Computed values

At the DFT-r2SCAN level, Ir2HgGa (Fm-3m) (remark: doubtful) shows an electronic density of states near the Fermi level (within about 0.4 eV) of 0.371 states/eV per atom.
According to DFT-HSE06, Co2Pt2Ni3 (C2/m) (+0.8% uniaxial strain along [010]) (remark: doubtful: it relaxed to a cell whose proportions differ from the given one's by over 8%) has a calculated band-gap energy of 0.0 eV.
According to SevenNet-0 (machine-learned potential), CrRu2Rh6 (C2/m) has a Hill-averaged shear modulus G_H of 55.68 GPa, an isotropic Young's modulus in the Voigt–Reuss–Hill (VRH) scheme of 155.1 GPa, a Poisson's ratio (Voigt–Reuss–Hill average) of 0.393, a polycrystalline longitudinal elastic wave velocity v_l of 5.251 km s⁻¹, a transverse elastic wave velocity in the polycrystal of 2.204 km s⁻¹ and a Debye temperature from elastic constants of 307.7 K.
According to LAK, Pd6IrPt (P4/mmm) has an electronic density of states near the Fermi level (within about 0.2 eV) of 1.566 states/eV per atom.
At the r2SCAN+D3(BJ) level, C5H7N11O6 (P-1) (at 1 GPa) shows a maximum distance from O to its first-shell neighbors of 1.262 angstrom.
At the DFT-r2SCAN level, Na6H4ClF (C2/m) shows a calculated band-gap energy of 4.4 eV.
At the PET-OMat-S (machine-learned potential) level, Y2Pt10Zn3Ga (Amm2) shows a bulk modulus B_0 of 171 GPa.
According to DFT-r2SCAN, Sn4S3Te (Amm2) (-0.8% biaxial strain in the (100) plane) has a mean atomic volume of 27 Å³/atom.
At the OFR2 level, alpha-Sn (Fd-3m) shows an electronic density of states near the Fermi level (within about 0.2 eV) of 0.035 states/eV per atom.
At the TASK level, TiMo2TaS8 (P-6m2) (+1.6% uniaxial strain along [1-100], other dimensions held) shows an electronic density of states near the Fermi level (within about 0.4 eV) of 0.281 states/eV per atom.
At the DSH level, GeBi2Te4 (R-3m) shows a calculated minimum vertical band gap of 0.908 eV. When GeBi2Te4 (R-3m) is measured, the band gap is 0.18 eV.
At the HSE06+D3(BJ) level, C8H10P2 (P2_1/c) shows a calculated minimum vertical band gap of 4.567 eV.
According to r2SCAN+D3(BJ), BiOF (R-3m) has a calculated minimum vertical band gap of 3.677 eV. As measured, BiOF (matlockite (PbFCl) type, P4/nmm) has a band gap of 3.6 eV.
According to rMS-RPBEl, ordered La2GeS0.5Se0.5 (P2/m) has an electronic density of states near the Fermi level (within about 0.4 eV) of 0.441 states/eV per atom.
At the r2SCAN+D3(BJ) level, RuBi4Br2 (I4/m) (remark: doubtful: the cell's symmetry or starting geometry may have kept it from a lower structure) shows a calculated minimum vertical band gap of 0.751 eV.
According to DFT-HSE06, Mg3Ga2O6 (R3m) (remark: doubtful) has a harmonic mean of the directional hole effective masses of 2.286 m₀.
According to DFT (LDA), C6H3F3 (C2/c) has an electron band mass of 3.86 m₀.
According to DFT-r2SCAN, WTeO6 (Cmmm) (-0.8% biaxial strain in the (100) plane) has an electron band mass of 0.39 m₀.
At the DFT-PBEsol level, ordered InP0.5As0.375Sb0.125 (P3m1) shows a ΔE_f of -0.2 eV/atom.
At the MACE-MPA-0+D3(BJ) (machine-learned potential) level, COS (R3m) shows an elastic constant C44 of 1.92 GPa and a Poisson's ratio (Voigt–Reuss–Hill average) of 0.336.
According to DFT-r2SCAN, HfNb3In2 (P1) (-2% biaxial strain in the (001) plane) has a lattice parameter a of 5.776 angstrom, a b of 5.780 angstrom, a lattice constant c of 7.367 angstrom, a D_calc of 9.878 g/cc, an average distance from each atom to its closest neighbor of 2.862 angstrom and a minimum first-shell distance around Hf of 2.878 angstrom.
According to SG4, V3Ni (Pm-3n) (-3% uniaxial strain along [111]) has a mean atomic volume of 12 Å³/atom.
According to DFT-r2SCAN, Au5Zn (P-62m) (-1% uniaxial strain along [0001]) has a lattice parameter a of 5.004 angstrom, a lattice constant c of 4.707 angstrom, a D_calc of 17.08 g/cc, an average distance from each atom to its closest neighbor of 2.853 angstrom, a minimum first-shell distance around Au of 2.825 angstrom and a maximum distance from Au to its first-shell neighbors of 2.922 angstrom.
At the TASK level, Pb2MnWO6 (C2/m) shows a net magnetization of 0.5 Bohr magnetons per atom.
At the DFT-PBEsol level, SrTaBr7 (P21/m) shows a ΔE_f of -1.4 eV/atom.
At the PET-OMat-S (machine-learned potential) level, Mn2AgAl3 (P4/mmm) shows a Hill-averaged shear modulus G_H of 62.71 GPa, an isotropic Young's modulus in the Voigt–Reuss–Hill (VRH) scheme of 160.0 GPa, an elastic constant C11 of 259.3 GPa, an elastic constant C12 of 62.45 GPa, an elastic constant C13 of 83.47 GPa and an elastic constant C33 of 134.9 GPa.
According to PBEsol+DMFT, V2GaC (P6_3/mmc) (-1% biaxial strain in the (0001) plane) has a largest local d moment surviving at long times in the paramagnet of 0.116 μ_B, a largest instantaneous d-electron local moment of 1.790 μ_B and a quasiparticle mass enhancement 1/Z of 1.212.
According to DFT-HSE06, Cu3NbS4 (I-42m) has a calculated band-gap energy of 1.3 eV.
At the r2SCAN+D3(BJ) level, In3Ga3Sb5As (Pm) (remark: doubtful: the gap is so narrow that the bands may be inverted) shows a harmonic mean of the directional hole effective masses of 0.057 m₀.
At the DFT-PBEsol level, PbCo2F6 (P-31m) shows a mean atomic volume of 14 Å³/atom.
According to OFR2, NaCl-type HgSe (started as I4/mmm) has an electronic density of states near the Fermi level (within about 0.2 eV) of 0.527 states/eV per atom, a mean Fermi velocity ⟨v_F⟩ of 6.191 10⁵ m/s and a relative energy (rocksalt phase = 0) of 0.00 meV atom⁻¹.
According to DFT-r2SCAN, CsNbCl6 (R-3m) has an electron band mass of 1.19 m₀.